Simulation summary

crystal & space group & case & theory & remark & result \\
\hline
orthorhombic Hf0.5Zr0.5O2(100)/amorphous SiO2 stack & - & Zr atom (bonded to 6 O at 2.10 to 2.30 Å and 1 Cl at 2.42 Å; bonded to the added Cl; 1.7 Å into the orthorhombic Hf0.5Zr0.5O2 from the interface) at an O vacancy with added Cl (charge 0; spin moment 1 μB; 0.6 Å into the orthorhombic Hf0.5Zr0.5O2 from the interface) in a stack & HSE06 ΔSCF & atoms' shifts narrowly missed their lab check; one small model of the interface; the alloy is an ordered stand-in; the mean of any spin-split line & Zr 3d BE shift vs. the same atom without the defect -1.71 eV \\
monoclinic ZrO2 & P21/c, monoclinic & pair made of Sr incorporated on the Zr sublattice and C incorporated on the O sublattice, charge 0, on the O site with 3 Zr at 2.05 to 2.16 Å, atom: Zr with 6 O at 1.96 to 2.33 Å and 1 C at 2.18 Å, 2.2 Å from the defect & r2SCAN ΔSCF & such values missed their lab check, which had only other elements & change in zirconium 3d binding energy from its perfect-crystal value -0.87 eV; Zr 3d BE shift due to initial-state effects, relative to the perfect lattice -0.66 eV; ΔEB(Zr 3d) due to final-state effects (vs. the pristine host) -0.21 eV \\